Simulation summary

r2SCAN meta-GGA gives a Zn atom (bonded to 4 O; 3.74 Å from the defect) at interstitial H (charge +1; as a hydroxyl; nearest metals Zn at 2.3 Å, Zn at 2.4 Å, Zn at 2.5 Å, Zn at 2.6 Å and Zn at 3.1 Å) in indium zinc oxide (amorphous, 1 In per 5 Zn) (remark: such values missed their lab check; a learned potential made the glass) a ⁶⁷Zn NQCC (C_Q) of 15.5 MHz and an EFG tensor asymmetry of 0.64.

HSE06 on r2SCAN geometries predicts that a Zn atom (bonded to 5 O at 1.97 to 2.47 Å) in gallium zinc oxide (amorphous, 1 Ga per 2 Zn) (defect-free, quenched sample 4) (remark: such values missed their lab check; a learned potential made the glass) has a ⁶⁷Zn NQCC (C_Q) of 17.6 MHz.

r2SCAN meta-GGA gives a Zn atom (with a share of the trapped electrons; neighbours O at 2.01, 2.04 and 2.08 Å; nearest metal Zn at 2.66 Å; 1.73 Å from the defect) at an O vacancy (charge 0; the missing O was bonded to 1 Ga and 3 Zn; nearest metals Zn at 1.7 Å, Zn at 1.7 Å, Zn at 1.9 Å, Ga at 2.1 Å and Ga at 3.3 Å) in amorphous In-Ga-Zn oxide (In:Ga:Zn = 1:3:6) (remark: such values missed their lab check; a learned potential made the glass) a ⁶⁷Zn NQCC (C_Q) of 11.8 MHz and an EFG tensor asymmetry of 0.30.

LAK on r2SCAN geometries gives a Zn atom (bonded to 5 O; 3.75 Å from the defect) at interstitial H (charge -1; as a hydroxyl; nearest metals Zn at 2.2 Å, Zn at 2.5 Å, Zn at 2.6 Å, In at 2.8 Å and In at 2.9 Å) in amorphous In-Zn oxide (In:Zn = 1:2) (remark: such values missed their lab check; a learned potential made the glass; it may ionize in a larger cell; metals trap two of the electrons, and in HSE06 such forms are almost never as stable as charge +1; the sign means little, as η is near 1) a ⁶⁷Zn NQCC (C_Q) of -12.9 MHz.

r2SCAN meta-GGA predicts that a Zn atom (bonded to 4 O; 3.61 Å from the defect) at interstitial H (charge -1; as a hydroxyl; nearest metals Zn at 2.3 Å, Zn at 2.4 Å, Zn at 2.4 Å, In at 2.7 Å and Zn at 2.8 Å) in indium zinc oxide (amorphous, 1 In per 3 Zn) (remark: such values missed their lab check; a learned potential made the glass; it may ionize in a larger cell; metals trap two of the electrons, and in HSE06 such forms are almost never as stable as charge +1; includes a lasting rearrangement of the glass) has a ⁶⁷Zn NQCC (C_Q) of -16.5 MHz and an EFG tensor asymmetry of 0.72.

r2SCAN meta-GGA predicts that a Zn atom (bonded to 4 O at 1.93 to 2.12 Å) in gallium zinc oxide (amorphous, 1 Ga per 5 Zn) (defect-free, quenched sample 4) (remark: such values missed their lab check; a learned potential made the glass) has a ⁶⁷Zn NQCC (C_Q) of 18.6 MHz and an EFG tensor asymmetry of 0.69.

r2SCAN meta-GGA gives a Zn atom (bonded to 4 O; 3.72 Å from the defect) at an O vacancy holding two H (charge +2; as one H on metal and a hydroxyl; the missing O was bonded to 3 In and 1 Zn; nearest metals In at 2.0 Å, Zn at 2.3 Å, In at 2.4 Å, In at 2.8 Å and Zn at 2.8 Å) in non-crystalline In–Ga–Zn oxide with [In]:[Ga]:[Zn] = 2:1:3 (remark: such values missed their lab check; a learned potential made the glass) a ⁶⁷Zn NQCC (C_Q) of 43.3 MHz and an EFG tensor asymmetry of 0.07.

HSE06 on r2SCAN geometries gives a Zn atom (bonded to 4 O; to 3 O without the defect; 3.96 Å from the defect) at an O vacancy holding two H (charge +2; as one H on metal and a hydroxyl; the missing O was bonded to 2 Ga and 1 Zn; nearest metals Zn at 1.7 Å, Ga at 1.8 Å, Ga at 3.0 Å, Ga at 3.1 Å and Ga at 3.6 Å) in gallium zinc oxide (amorphous, 1 Ga per 1 Zn) (remark: such values missed their lab check; a learned potential made the glass; includes a lasting rearrangement of the glass) a ⁶⁷Zn NQCC (C_Q) of -30.2 MHz.